Simulation summary

When NiCu₂Al in R-3m is calculated with MACE-MPA-0 (machine-learned potential), the E_f is -0.01 eV atom⁻¹. We ran DFT (PBE) on the (100) surface of YB₄ in P4/mbm (3.5-Å-thick slab) and found that its E_vac − E_F is 3.52 eV. As measured, YB4 (phase not stated) has a work function of 3.45 eV (1890 K, effective work function, approximate, thermionic emission). When the (010) surface of GeSi₂N₄ in P2₁/m (7.4-Å-thick slab) is calculated with PBE0@PBE, the VBM depth below vacuum is 7.10 eV. We ran r2SCAN meta-GGA on B substituting for Al in gamma-TiAl in P4/mmm (25% B) and found that its average DOS within approximately ±0.4 eV of the Fermi level is 0.723 states/eV per atom.